Simulation summary

Within r2SCAN+SOC, Hg substituting for In in NaAgIn2Te4 (space group I-42m) (1 in 8) (remark: doubtful: it includes the strain energy of another functional's geometry) is found to have a ΔE_sub of 1.20 eV.